DFT results

GGA-PBE gives KFe2Al9 [P6/mmm] a total magnetic moment per atom of 0.00 μ_B/atom.